First-principles data

Formula & Symmetry & Theory & Al 3p orbital occupancy per atom & Sb 5s orbital occupancy per atom & Centroid of the occupied Sb 5s PDOS (E_VBM = 0) [eV] & Sb 5p orbital occupancy per atom & Centroid of the occupied Sb 5p PDOS (E_VBM = 0) [eV] \\
\hline
Sr5Al2Sb6 & Pnma, no. 62 & r2SCAN+rVV10 & 2.0 & 1.7 & -8.87 & 4.3 & -1.91 \\